Simulation summary

crystal	system	theory	remark	result
H diffusion along the coincidence-site-lattice interface between Ru(0001) and N-terminated TiN(111)	matched at 16:13 surface cells, rotated by 13.9°, TiN strained by 0.3% and 0.3%	GGA-PBEsol	the same calculation in r2SCAN missed its lab check; an idealized interface	interstitial H migration energy along [21̄1̄0] 0.70 eV; interstitial H migration energy along [011̄0] 0.70 eV
H diffusion along the coincidence interface of Cu(111) with C-terminated 3C-SiC(-1-1-1)	matched at 13:9 surface cells, rotated by 13.9°, SiC strained by -1.4% and -1.4%	RPBE	the same calculation in r2SCAN missed its lab check; an idealized interface	interstitial H migration energy along [1̄01] 0.51 eV; interstitial H migration energy along [12̄1] 0.51 eV